PBE gives AlInSb₂ (space group P3m1) a bulk modulus of 41 GPa.